{"compound": "lattice diffusion of S in fcc Ir", "method": "r²SCAN", "remark": "this method missed its lab check", "substitutional S energy relative to the most stable S site there [eV]": 0.00, "excess energy of the S_Ir–V_Ir defect complex over the most favorable S state there [eV]": 0.74}